DFT results

Task: estimate the HSE06-D3//r2SCAN+rVV10 result for GaCl adsorbed on the hydroxylated (0001) surface of α-Al2O3, with 15.3 bridging OH groups per nm² (coverage 0.73 per nm², intact) (remark: not checked against measurements; partly dissociated, with a bond stretched by over 18%).
Answer: electronic adsorption energy ΔE_ads, exothermic negative -1.28 eV

Task: estimate the rev-vdW-DF2 result for MoO2Cl2 adsorbed on Mo(110) precovered with 8.0 Cl per nm² (1.12 nm² cell) (remark: this method missed its lab check on clean surfaces; the layer rearranges into a higher form than its reference, and a lower one may exist).
Answer: adsorbate binding energy (negative = attractive) -1.52 eV

Task: estimate the rev-vdW-DF2 result for CH3NHCHCH2 adsorbed on Co(0001) (remark: this method missed its lab check).
Answer: adsorbate binding energy (negative = attractive) -1.51 eV and reaction energy to form it from the gases CH4, NH3 and H2 2.09 eV

Task: estimate the r2SCAN+rVV10 result for H2S adsorbed on Ge(100)-(2×1), with one H on each dimer atom (coverage 0.78 per nm², intact) (remark: not checked against measurements).
Answer: electronic adsorption energy ΔE_ads, exothermic negative -0.22 eV

Q: What does r2SCAN+rVV10 give for C2H6 adsorbed on Si0.5Ge0.5(100), with OH on each dimer's Si and H on its Ge, on alternate sides of the row (coverage 0.82 per nm², intact) (remark: not checked against measurements; one random arrangement of the alloy)?
A: The electronic adsorption energy ΔE_ads, exothermic negative is -0.24 eV.

Q: What does RPA@PBEsol//r2SCAN+rVV10 give for GaMe3 adsorbed on bare Si(100), with buckled dimers (p(2×2)) (coverage 0.85 per nm², intact) (remark: not checked against measurements; at best metastable, as a reacted form is lower in r2SCAN+rVV10)?
A: The electronic adsorption energy ΔE_ads, exothermic negative is -0.38 eV.

Task: estimate the RPBE result for Cl2 on O-precovered Ir(111) (quarter monolayer, fcc hollows, 2×2 periodicity) (coverage 0.98 per nm², intact) (remark: not checked against measurements; at best metastable, as a reacted form is lower in r2SCAN+rVV10).
Answer: electronic adsorption energy ΔE_ads, exothermic negative -0.36 eV

Q: What does HSE06-D3//r2SCAN+rVV10 give for ZrCp(NMe2)3 adsorbed on a free monolayer of MoS2 (coverage 0.72 per nm², intact) (remark: not checked against measurements)?
A: The electronic adsorption energy ΔE_ads, exothermic negative is -1.08 eV.

Task: estimate the RPBE-D3//r2SCAN+rVV10 result for PhSH adsorbed on hydroxylated monoclinic ZrO2(-111), with 4.5 bridging OH per nm² (coverage 0.75 per nm², intact) (remark: not checked against measurements; at best metastable, as a reacted form is lower in r2SCAN+rVV10).
Answer: electronic adsorption energy ΔE_ads, exothermic negative -0.99 eV

Task: estimate the RPBE//rev-vdW-DF2 result for MoOCl4 on Si-terminated tetragonal MoSi2(112) with 19.4 preadsorbed Mo atoms per nm² (1.24 nm² cell) (remark: the same calculation in rev-vdW-DF2 missed its lab check on clean surfaces; the surface itself rearranges; the layer rearranges into a lower form than its reference; an adsorbed state may be short-lived; it may split as it lands).
Answer: adsorbate binding energy (negative = attractive) -5.84 eV

Q: What does r2SCAN+rVV10 give for RuCp2 adsorbed on AlN(0001), with NH2 on three in four of the top Al atoms and NH3 on the rest (coverage 1.00 per nm², intact) (remark: not checked against measurements; the slab has an unscreened polarization field)?
A: The electronic adsorption energy ΔE_ads, exothermic negative is -0.52 eV.

Task: estimate the ωB97M-V//r2SCAN+rVV10 result for SiH(NMe2)3 adsorbed on hydroxylated wurtzite ZnO(10-10), with 3.0 terminal OH, 3.0 bridging OH and 3.0 H2O per nm² (coverage 0.75 per nm², intact) (remark: not checked against measurements).
Answer: electronic adsorption energy ΔE_ads, exothermic negative -0.82 eV